| Formula | Space group | System | Functional | Remark | Result |
|---|---|---|---|---|---|
| WC | P-6m2, no. 187 | neutral C vacancy (V_C), Δμi ≤ 0 and vacancy E_f ≥ 0 as the only bounds on the rich limits, no limits from other compounds | PBEsol on r²SCAN geometries | not checked against measurements | formation energy under W-rich conditions 2.16 eV; formation energy under C-rich conditions 2.66 eV |
| F on O's site in amorphous In-Ga-Zn oxide (In:Ga:Zn = 10:1:1) | - | at an O site originally bonded to Zn at 2.03 Å, In at 2.13 Å, In at 2.16 Å, In at 2.37 Å, Fermi level at the conduction band minimum, against ½F2 and ½O2 | HSE06 (relaxed in HSE06) | a learned potential made the glass; not checked against measurements; one site in one model | formation energy in charge state +1 -1.29 eV; formation energy in charge state -1 -0.01 eV |
| interstitial F in amorphous In-Ga-Zn oxide (In:Ga:Zn = 1:2:1) | - | at a site where it rests at charge -1 as a fluoride ion, with F bonded to Ga at 2.18 Å, In at 2.19 Å, Zn at 2.49 Å, Fermi level at the conduction band minimum, against ½F2 | DD-PBE0 | a learned potential made the glass; not checked against measurements; one site in one model | formation energy in charge state -1 -3.54 eV |
| Rh(CH2CHCH)(CO)2 on MnP-type RhSi(011), Si-terminated, in the b < a < c axis setting | - | - | RPBE//rev-vdW-DF2 | the same calculation in rev-vdW-DF2 missed its lab check | E_form using solid Rh and CH4, H2O and H2 gases as references 6.87 eV |
| BC adsorbed on Ni/Si-terminated NiSi(111) | - | - | RPBE//rev-vdW-DF2 | the same calculation in rev-vdW-DF2 missed its lab check | E_form (ref. BH3(g), CH4(g), H2(g)) 1.43 eV |
| chain-C6 adsorbed on Si-terminated IrSi(011) (axes b < a < c) | - | chain-C6: a chain of bare carbon atoms | optB88-vdW//rev-vdW-DF2 | the same calculation in rev-vdW-DF2 missed its lab check | formation energy ΔEf with respect to gaseous CH4 and H2 11.78 eV |
| CCHCHCHC adsorbate on Ir(211) | - | - | RPBE//rev-vdW-DF2 | the same calculation in rev-vdW-DF2 missed its lab check | formation energy ΔEf with respect to gaseous CH4 and H2 6.19 eV |
| N_O in a-InGaZnO4 | - | where the host O had bonds of 1.83 Å to Ga and 1.93 and 1.96 Å to Zn, Fermi level at the bottom of the conduction band, with respect to 1/2 N2 and 1/2 O2 | HSE06 (relaxed in HSE06) | a learned potential made the glass; not checked against measurements, and a related check on crystals missed; one site in one model | formation energy in charge state 0 4.34 eV; formation energy in charge state -1 3.66 eV |
| fluorine incorporated in place of oxygen in an amorphous oxide of In, Ga and Zn in the atomic ratio 1:3:6 | - | parent site O, CN = 4: Ga 1.93 Å, Zn 1.96 Å, Zn 1.99 Å, Zn 2.05 Å, Fermi level: CBM, references: ½F2, ½O2 | HISS | a learned potential made the glass; not checked against measurements; one site in one model | formation energy in charge state +1 -0.15 eV; formation energy in charge state -1 1.36 eV |
| C2 adsorbed on Si-terminated hexagonal MoSi2(10-11) | - | - | r²SCAN+rVV10//rev-vdW-DF2 | the same calculation in rev-vdW-DF2 missed its lab check | formation energy ΔEf with respect to gaseous CH4 and H2 4.11 eV |
| CH2C(C)C adsorbate on Ru(10-15) | - | - | RPBE//rev-vdW-DF2 | the same calculation in rev-vdW-DF2 missed its lab check | formation energy ΔEf with respect to gaseous CH4 and H2 5.34 eV |
| HCO(ads) on RhAl(110) with Al/Rh termination | - | - | RPBE//rev-vdW-DF2 | the same calculation in rev-vdW-DF2 missed its lab check | E_form (ref. CH4(g), H2O(g), H2(g)) 1.94 eV |
| Ti(N(CH3)2)Cp adsorbed on Si-terminated C49-TiSi2(021) (axes a < c < b) | - | - | r²SCAN+rVV10//rev-vdW-DF2 | the same calculation in rev-vdW-DF2 missed its lab check; some starts fell apart, so it may be short-lived | E_form using solid Ti and CH4, NH3 and H2 gases as references 5.04 eV |
| nitrogen incorporated in place of oxygen in an amorphous oxide of In, Ga and Zn in the atomic ratio 1:3:2 | - | O site, host d(O–Ga) = 1.86, 1.87, 2.19 Å and d(O–In) = 2.30 Å, EF = E_CBM, μ = ½E(N2) and ½E(O2) | HSE06 | a learned potential made the glass; not checked against measurements, and a related check on crystals missed; a single hole may be bound too weakly; one site in one model | formation energy in charge state 0 4.95 eV |
| an interstitial N2 molecule in amorphous Ga-Zn oxide (Ga:Zn = 1:5) | - | at a site beside a void where it rests at charge 0 as an N2 molecule, with N bonded to no metal, and N bonded to no metal, Fermi level at the conduction band minimum, against N2 gas | HSE06 (relaxed in HSE06) | a learned potential made the glass; not checked against measurements; without dispersion; one site in one model | formation energy in charge state 0 0.85 eV |
| interstitial H near the interface of Si3N4 on the polar faces of Al0.25Ga0.75N | - | 1.7 Å into the amorphous Si3N4 from interface 1, the metal face, (0001), of Al0.25Ga0.75N against Si3N4, bonded to 1 N at charge +1, bonded to 1 Ga at charge -1, Fermi level at the VBM of Al0.25Ga0.75N, against H2 molecules | HSE06 | one site in one model; the H stays a proton, with its electrons on the stack's own atoms; not checked against measurements | defect formation energy in charge state 0 0.77 eV |
| interstitial F in amorphous In-Ga oxide (In:Ga = 1:1) | - | at a site where it rests at charge -1 as a fluoride ion, with F bonded to Ga at 1.94 Å, Ga at 1.97 Å, Fermi level at the conduction band minimum, against ½F2 | HSE06 | a learned potential made the glass; not checked against measurements; one site in one model | formation energy in charge state -1 -2.88 eV |
| CH3C(C)NC adsorbed on Co/Si-terminated CoSi(100) | - | - | r²SCAN+rVV10//rev-vdW-DF2 | the same calculation in rev-vdW-DF2 missed its lab check; the slab's lower magnetic state isn't used | E_form (ref. CH4(g), NH3(g), H2(g)) 6.18 eV |
| Cl-doped amorphous In-Zn-O (one Cl_O, In:Zn = 1:2) | - | averaged over sites, Fermi level at EC, chemical potentials from ½Cl2 and ½O2 | DD-PBE0 | a learned potential made the glass; not checked against measurements; some of its traps are shallow in r2SCAN, and may ionise in a larger cell | formation energy in charge state -1 2.57 eV |
| C-precovered Rh(111) (4.0 C per nm²) with adsorbed CN | - | supercell area of 1.01 nm² | optB88-vdW//rev-vdW-DF2 | the same calculation in rev-vdW-DF2 missed its lab check on clean surfaces; the layer rearranges into a higher form than its reference, and a lower one may exist | E_form (ref. CH4(g), NH3(g), H2(g)) 2.58 eV; weakening of adsorption relative to the clean surface (positive if weaker) 0.39 eV |
| H atom adsorbed on Mo(321) at an O precoverage of 10.8 nm⁻² | - | supercell area of 1.11 nm² | r²SCAN+rVV10//rev-vdW-DF2 | the same calculation in rev-vdW-DF2 missed its lab check on clean surfaces | formation energy relative to H2(g) -0.84 eV; weakening of adsorption relative to the clean surface (positive if weaker) 0.05 eV |
| CNH2 adsorbed on Si/Ti-terminated Ti5Si3(0001) | - | - | r²SCAN+rVV10//rev-vdW-DF2 | the same calculation in rev-vdW-DF2 missed its lab check; run without spin, with rev-vdW-DF2's change with spin added; the program warned about an electronic state | E_form (ref. CH4(g), NH3(g), H2(g)) 0.35 eV |
| interstitial O in amorphous In-Ga-O with an In/Ga atomic ratio of 3/1 | - | at a site where it rests at charge 0 as a peroxide ion, with O bonded to Ga at 2.03 Å, Ga at 2.03 Å, In at 2.22 Å, and O bonded to In at 2.25 Å, In at 2.29 Å, Fermi level at the conduction band minimum, against ½O2 | DD-PBE0 | a learned potential made the glass; not checked against measurements, and a related check on crystals missed; one site in one model | formation energy in charge state 0 0.94 eV; formation energy in charge state -2 -1.31 eV |
| molecular N2 trapped interstitially in an amorphous In/Ga/Zn oxide, In:Ga:Zn = 5:1:3 | - | located by a void, where at net charge 0 it sits as N2 in molecular form, one N free of metal bonds and the other forming a 2.40 Å Zn–N bond, electron chemical potential at the CBM, referred to gaseous N2 | HSE06 | a learned potential made the glass; not checked against measurements; without dispersion; one site in one model | formation energy in charge state 0 1.89 eV |